* the reaction Ni(iPr-amd)2* → Ni(CH3CH(CH3)NC(CH3)NC(CH3)CH3)(iPr-amd)* + H* on Al/Ni-terminated NiAl(110), iPr-amd: N,N'-diisopropylacetamidinate: harmonic transition-state theory on RPBE//rev-vdW-DF2 (remark: the reactant is unbound in this method, so this means little) log10 of the rate constant of the forward reaction in s⁻¹ at 200 °C 2.5, log10 of the rate constant of the forward reaction in s⁻¹ at 300 °C 4.5, log10 of the rate constant of the forward reaction in s⁻¹ at 400 °C 5.9
* elementary step CH3CNC* + * → CH2CNC* + H* on Rh(111): harmonic transition-state theory on r2SCAN+rVV10//rev-vdW-DF2 (remark: the same calculation in rev-vdW-DF2 missed its lab check on barriers; the slab's lower magnetic state isn't used) log10 of the rate constant of the forward reaction in s⁻¹ at 200 °C 8.0, log10 of the rate constant of the forward reaction in s⁻¹ at 300 °C 8.7, log10 of the rate constant of the forward reaction in s⁻¹ at 400 °C 9.2, log10 of the reverse reaction rate per site in s⁻¹ at unit coverages and 300 °C 7.3
* the reaction MoOF2* → MoF2* + O* on Mo(111): harmonic transition-state theory on r2SCAN+rVV10//rev-vdW-DF2 (remark: the same calculation in rev-vdW-DF2 missed its lab check on barriers) log10 of the rate constant of the forward reaction in s⁻¹ at 200 °C 3.6, log10 of the rate constant of the forward reaction in s⁻¹ at 300 °C 5.3, log10 of the rate constant of the forward reaction in s⁻¹ at 400 °C 6.5, log10 of the reverse reaction rate per site in s⁻¹ at unit coverages and 300 °C 6.5
* reaction Ni(Me-amd)2* + H* → Ni(Me-amd)* + HMe-amd* on Si-terminated NiSi2(111), HMe-amd: N,N'-dimethylacetamidine, Me-amd: N,N'-dimethylacetamidinate: harmonic transition-state theory on optB88-vdW//rev-vdW-DF2 (remark: the same calculation in rev-vdW-DF2 missed its lab check on barriers; the saddle is only one stage's, and another may be higher; DFT didn't follow the whole path) 200 °C forward rate constant per site at unit coverages, log10(k/s⁻¹) -0.7, 300 °C forward rate constant per site at unit coverages, log10(k/s⁻¹) 1.7, 400 °C forward rate constant per site at unit coverages, log10(k/s⁻¹) 3.4, log10 of the reverse reaction rate per site in s⁻¹ at unit coverages and 300 °C -2.5
* the reaction SiCl3* → SiCl2* + Cl* on Si-terminated TaSi2(10-12): harmonic transition-state theory on r2SCAN+rVV10//rev-vdW-DF2 (remark: the same calculation in rev-vdW-DF2 missed its lab check on barriers) log10 of the rate constant of the forward reaction in s⁻¹ at 200 °C 9.5, log10 of the rate constant of the forward reaction in s⁻¹ at 300 °C 10.0, log10 of the rate constant of the forward reaction in s⁻¹ at 400 °C 10.4, log10 of the reverse reaction rate per site in s⁻¹ at unit coverages and 300 °C 7.1
* the reaction SiIOC(CH3)(CHC(CH3)(O))* → acac* + SiI* on Si-terminated CoSi2(111), acac: acetylacetonate: harmonic transition-state theory on r2SCAN+rVV10//rev-vdW-DF2 (remark: the same calculation in rev-vdW-DF2 missed its lab check on barriers) log10 of the rate constant of the forward reaction in s⁻¹ at 200 °C -2.5, log10 of the rate constant of the forward reaction in s⁻¹ at 300 °C 0.3, log10 of the rate constant of the forward reaction in s⁻¹ at 400 °C 2.2, log10 of the reverse reaction rate per site in s⁻¹ at unit coverages and 300 °C 1.0
* dissociation of adsorbed SiBr2Cl2 into SiBr2Cl* and Cl* on Si-terminated t-WSi2(112) (tetragonal): harmonic transition-state theory on optB88-vdW//rev-vdW-DF2 (remark: the same calculation in rev-vdW-DF2 missed its lab check on barriers; a lower path, on which other bonds change too, may exist) log10 of the rate constant of the forward reaction in s⁻¹ at 200 °C 6.7, log10 of the rate constant of the forward reaction in s⁻¹ at 300 °C 7.9, log10 of the rate constant of the forward reaction in s⁻¹ at 400 °C 8.8, log10 of the reverse reaction rate per site in s⁻¹ at unit coverages and 300 °C -6.1, log10 of the reactive sticking coefficient at 300 °C -4.2
* the reaction RuCl* → Ru* + Cl* on Ru/Si-terminated CsCl-type RuSi(110): harmonic transition-state theory on RPBE//rev-vdW-DF2 log10 of the rate constant of the forward reaction in s⁻¹ at 200 °C 2.3, log10 of the rate constant of the forward reaction in s⁻¹ at 300 °C 4.1, log10 of the rate constant of the forward reaction in s⁻¹ at 400 °C 5.4, log10 of the reverse reaction rate per site in s⁻¹ at unit coverages and 300 °C 12.3
* elementary step HCO* + * → CO* + H* on Ru(10-11): harmonic transition-state theory on r2SCAN+rVV10//rev-vdW-DF2 (remark: the same calculation in rev-vdW-DF2 missed its lab check on barriers) log10 of the rate constant of the forward reaction in s⁻¹ at 200 °C 9.5, log10 of the rate constant of the forward reaction in s⁻¹ at 300 °C 10.3, log10 of the rate constant of the forward reaction in s⁻¹ at 400 °C 10.8, log10 of the reverse reaction rate per site in s⁻¹ at unit coverages and 300 °C 2.1
* the reaction COOH* → CO* + OH* on W(110): harmonic transition-state theory on optB88-vdW//rev-vdW-DF2 (remark: the same calculation in rev-vdW-DF2 missed its lab check on barriers) log10 of the rate constant of the forward reaction in s⁻¹ at 200 °C 9.8, log10 of the rate constant of the forward reaction in s⁻¹ at 300 °C 10.4, log10 of the rate constant of the forward reaction in s⁻¹ at 400 °C 10.8, log10 of the reverse reaction rate per site in s⁻¹ at unit coverages and 300 °C 0.0
* elementary step AlH(CH3)2* → Al(CH3)2* + H* at the Al/Ir-terminated (110) surface of IrAl: harmonic transition-state theory on RPBE//rev-vdW-DF2 (remark: a bond is so stretched that an adsorbate may be little more than its pieces; it probably has a faster way to split) log10 of the rate constant of the forward reaction in s⁻¹ at 200 °C 10.4, log10 of the rate constant of the forward reaction in s⁻¹ at 300 °C 11.0, log10 of the rate constant of the forward reaction in s⁻¹ at 400 °C 11.3
* c-[C(O)CH2CH2CHCHCH2CH2CH]* + O* → c-[C(O)CH2CHCHCHCH2CH2CH]* + OH* on Cu(111): harmonic transition-state theory on rev-vdW-DF2 (remark: this method missed its lab check on barriers) 200 °C forward rate constant per site at unit coverages, log10(k/s⁻¹) 8.3, 300 °C forward rate constant per site at unit coverages, log10(k/s⁻¹) 9.0, 400 °C forward rate constant per site at unit coverages, log10(k/s⁻¹) 9.5, log10 of the reverse reaction rate per site in s⁻¹ at unit coverages and 300 °C 7.0
* elementary step CH3CH(CH3)N* → CH3C(CH3)N* + H* at the Ni/Si-terminated (111) surface of NiSi: harmonic transition-state theory on rev-vdW-DF2 (remark: this method missed its lab check on barriers) log10 of the rate constant of the forward reaction in s⁻¹ at 200 °C 8.8, log10 of the rate constant of the forward reaction in s⁻¹ at 300 °C 9.5, log10 of the rate constant of the forward reaction in s⁻¹ at 400 °C 10.0, log10 of the reverse reaction rate per site in s⁻¹ at unit coverages and 300 °C 8.4
* elementary step C2H5* → C2H4* + H* at the Co/Si-terminated (100) surface of CoSi: harmonic transition-state theory on r2SCAN+rVV10//rev-vdW-DF2 (remark: the same calculation in rev-vdW-DF2 missed its lab check on barriers; the slab's lower magnetic state isn't used) log10 of the rate constant of the forward reaction in s⁻¹ at 200 °C 6.6, log10 of the rate constant of the forward reaction in s⁻¹ at 300 °C 7.7, log10 of the rate constant of the forward reaction in s⁻¹ at 400 °C 8.5, log10 of the reverse reaction rate per site in s⁻¹ at unit coverages and 300 °C 7.7
* elementary step CHCHCHCHC(C)O* + * → CCHCHCHC(C)O* + H* on Ir(211): harmonic transition-state theory on r2SCAN+rVV10//rev-vdW-DF2 (remark: the same calculation in rev-vdW-DF2 missed its lab check on barriers) log10 of the rate constant of the forward reaction in s⁻¹ at 200 °C 5.5, log10 of the rate constant of the forward reaction in s⁻¹ at 300 °C 6.8, log10 of the rate constant of the forward reaction in s⁻¹ at 400 °C 7.7, log10 of the reverse reaction rate per site in s⁻¹ at unit coverages and 300 °C 5.1
* *Al(C2H5)2F → *Al(C2H5)2 + *F on Al3Ti(110) (Al-terminated): harmonic transition-state theory on optB88-vdW//rev-vdW-DF2 (remark: the same calculation in rev-vdW-DF2 missed its lab check on barriers) log10 of the rate constant of the forward reaction in s⁻¹ at 200 °C 7.2, log10 of the rate constant of the forward reaction in s⁻¹ at 300 °C 8.2, log10 of the rate constant of the forward reaction in s⁻¹ at 400 °C 8.9, log10 of the reverse reaction rate per site in s⁻¹ at unit coverages and 300 °C 10.4, log10 of the reactive sticking coefficient at 300 °C 0.0
* formation of Mo(NH)I* and HI* from Mo(NH)I2* and H* on the (001) facet of β-Mo2N terminated by both molybdenum and nitrogen: harmonic transition-state theory on rev-vdW-DF2 (remark: this method missed its lab check on barriers; the program warned about an electronic state; only an estimate, as no saddle converged) 200 °C forward rate constant per site at unit coverages, log10(k/s⁻¹) -10.0, 300 °C forward rate constant per site at unit coverages, log10(k/s⁻¹) -5.9, 400 °C forward rate constant per site at unit coverages, log10(k/s⁻¹) -3.1, log10 of the reverse reaction rate per site in s⁻¹ at unit coverages and 300 °C 9.1
* ALD surface step Al(CH3CH(CH2)CH3)(CH2CHCH2)* → Al(CH2CHCH2)* + CH3CH(CH2)CH3* on the Al/Rh-terminated RhAl(110) slab: harmonic transition-state theory on RPBE//rev-vdW-DF2 log10 of the rate constant of the forward reaction in s⁻¹ at 200 °C 3.1, log10 of the rate constant of the forward reaction in s⁻¹ at 300 °C 4.8, log10 of the rate constant of the forward reaction in s⁻¹ at 400 °C 6.0, log10 of the reverse reaction rate per site in s⁻¹ at unit coverages and 300 °C 7.3
* elementary step CH3CH(CH2)NC(CH3)O* + * → CH3CH(CH)NC(CH3)O* + H* on Co(0001): harmonic transition-state theory on RPBE//rev-vdW-DF2 log10 of the rate constant of the forward reaction in s⁻¹ at 200 °C 9.0, log10 of the rate constant of the forward reaction in s⁻¹ at 300 °C 9.7, log10 of the rate constant of the forward reaction in s⁻¹ at 400 °C 10.3, log10 of the reverse reaction rate per site in s⁻¹ at unit coverages and 300 °C 7.6
* *SiHF2 → *SiHF + *F on Mo3Si(110) (Si-terminated): harmonic transition-state theory on rev-vdW-DF2 (remark: this method missed its lab check on barriers) log10 of the rate constant of the forward reaction in s⁻¹ at 200 °C 7.7, log10 of the rate constant of the forward reaction in s⁻¹ at 300 °C 8.6, log10 of the rate constant of the forward reaction in s⁻¹ at 400 °C 9.2, log10 of the reverse reaction rate per site in s⁻¹ at unit coverages and 300 °C 10.2
* dissociation of adsorbed Ta(NH)I to adsorbed TaI and NH on N-terminated ε-TaN(10-11): harmonic transition-state theory on optB88-vdW//rev-vdW-DF2 (remark: the same calculation in rev-vdW-DF2 missed its lab check on barriers; the saddle has no imaginary mode on a rigid slab) log10 of the rate constant of the forward reaction in s⁻¹ at 200 °C 4.0, log10 of the rate constant of the forward reaction in s⁻¹ at 300 °C 5.5, log10 of the rate constant of the forward reaction in s⁻¹ at 400 °C 6.5, log10 of the reverse reaction rate per site in s⁻¹ at unit coverages and 300 °C 8.0
* reaction AlH(N(CH3)2)2* → Al(N(CH3)2)2* + H* on Al/Co-terminated CoAl(110): harmonic transition-state theory on optB88-vdW//rev-vdW-DF2 (remark: the same calculation in rev-vdW-DF2 missed its lab check on barriers) log10 of the rate constant of the forward reaction in s⁻¹ at 200 °C 12.9, log10 of the rate constant of the forward reaction in s⁻¹ at 300 °C 13.1, log10 of the rate constant of the forward reaction in s⁻¹ at 400 °C 13.1, log10 of the reverse reaction rate per site in s⁻¹ at unit coverages and 300 °C 12.8, log10 of the reactive sticking coefficient at 300 °C 0.0
* SiHCl3* -> SiHCl2* + Cl* on PtSi(011) with Si termination, in the b < a < c setting: harmonic transition-state theory on r2SCAN+rVV10//rev-vdW-DF2 (remark: the same calculation in rev-vdW-DF2 missed its lab check on barriers; the saddle is mainly another motion than the bond's breaking) log10 of the rate constant of the forward reaction in s⁻¹ at 200 °C 7.1, log10 of the rate constant of the forward reaction in s⁻¹ at 300 °C 8.0, log10 of the rate constant of the forward reaction in s⁻¹ at 400 °C 8.7, log10 of the reverse reaction rate per site in s⁻¹ at unit coverages and 300 °C -6.0, log10 of the reactive sticking coefficient at 300 °C -4.6
* COOH(ads) → CO(ads) + OH(ads) on C49-TiSi2(021) (Si termination, a < c < b): harmonic transition-state theory on rev-vdW-DF2 (remark: this method missed its lab check on barriers) log10 of the rate constant of the forward reaction in s⁻¹ at 200 °C 5.3, log10 of the rate constant of the forward reaction in s⁻¹ at 300 °C 6.9, log10 of the rate constant of the forward reaction in s⁻¹ at 400 °C 8.0, log10 of the reverse reaction rate per site in s⁻¹ at unit coverages and 300 °C -1.1
* NH3_ads + Br_ads → NH2_ads + HBr_ads on the Si termination of hexagonal MoSi2(10-11): harmonic transition-state theory on r2SCAN+rVV10//rev-vdW-DF2 (remark: the same calculation in rev-vdW-DF2 missed its lab check on barriers; the surface itself rearranges) 200 °C forward rate constant per site at unit coverages, log10(k/s⁻¹) -2.2, 300 °C forward rate constant per site at unit coverages, log10(k/s⁻¹) 0.5, 400 °C forward rate constant per site at unit coverages, log10(k/s⁻¹) 2.4
* reaction NH* + O* → OH* + N* on Sc/Si-terminated ScSi(010) (axes c < a < b): harmonic transition-state theory on rev-vdW-DF2 (remark: this method missed its lab check on barriers; the program warned about an electronic state; a lower minimum lies just before the saddle) 200 °C forward rate constant per site at unit coverages, log10(k/s⁻¹) 11.0, 300 °C forward rate constant per site at unit coverages, log10(k/s⁻¹) 11.5, 400 °C forward rate constant per site at unit coverages, log10(k/s⁻¹) 11.9
* elementary step Ti(HF)(NH)F2* → Ti(NH)F2* + HF* on TiN(100) with mixed N/Ti termination: harmonic transition-state theory on rev-vdW-DF2 (remark: this method missed its lab check on barriers; freeing the products takes more than this barrier; no saddle, as the path falls straight to the products; a reactant or product has no intact minimum) log10 of the rate constant of the forward reaction in s⁻¹ at 200 °C 11.7, log10 of the rate constant of the forward reaction in s⁻¹ at 300 °C 12.0, log10 of the rate constant of the forward reaction in s⁻¹ at 400 °C 12.1
* reaction TiBr* + H* → Ti* + HBr* on Al-terminated γ-TiAl(110): harmonic transition-state theory on RPBE//rev-vdW-DF2 (remark: only an estimate, as no saddle converged) 200 °C forward rate constant per site at unit coverages, log10(k/s⁻¹) -12.5, 300 °C forward rate constant per site at unit coverages, log10(k/s⁻¹) -8.0, 400 °C forward rate constant per site at unit coverages, log10(k/s⁻¹) -4.9, log10 of the reverse reaction rate per site in s⁻¹ at unit coverages and 300 °C 12.2
* surface step MoOCl4* + H* ⟶ MoOCl3* + HCl* on Mo5Si3(110) terminated by Si: harmonic transition-state theory on rev-vdW-DF2 (remark: this method missed its lab check on barriers) 200 °C forward rate constant per site at unit coverages, log10(k/s⁻¹) -7.6, 300 °C forward rate constant per site at unit coverages, log10(k/s⁻¹) -3.8, 400 °C forward rate constant per site at unit coverages, log10(k/s⁻¹) -1.1
* scission of chemisorbed Nb(CH2) into adsorbed Nb and adsorbed CH2 on Si-terminated NbSi2(10-12): harmonic transition-state theory on optB88-vdW//rev-vdW-DF2 (remark: the same calculation in rev-vdW-DF2 missed its lab check on barriers) log10 of the rate constant of the forward reaction in s⁻¹ at 200 °C 5.2, log10 of the rate constant of the forward reaction in s⁻¹ at 300 °C 6.6, log10 of the rate constant of the forward reaction in s⁻¹ at 400 °C 7.5